First-principles data

When Ti<sub>2</sub>WIn (Fm-3m) is calculated with DFT-r2SCAN, the volume is 17.1 Å³/atom.
We ran DFT-r2SCAN on Ca<sub>3</sub>MgHf<sub>3</sub>ZrO<sub>12</sub> (R3) and found that its volume is 13.0 Å³/atom.